According to DFT-HSE06, ZnBe4S5 (Cm, no. 8) has a calculated lowest direct bandgap of 4.21 eV, a crystal density of 2.84 g/cm^3 and a formation energy ΔE_cp relative to the most competing phases of 22 meV atom⁻¹.